Computed values

With HSE06 on r2SCAN geometries, we obtain for an O atom (bonded to 1 In and 3 Zn; to 2 In and 2 Zn without the defect; 2.57 Å from the defect) at an O vacancy (charge 0; the missing O was bonded to 1 Ga and 2 Zn; nearest metals Ga at 1.4 Å, Zn at 1.6 Å, Zn at 2.4 Å, Zn at 3.2 Å and In at 3.5 Å) in InGaZnO4 (amorphous, low density, 5.24 g/cm³) (remark: such values missed their lab check; a learned potential made the glass; the sign means little, as η is near 1) an oxygen-17 quadrupolar coupling C_Q of 3.05 MHz.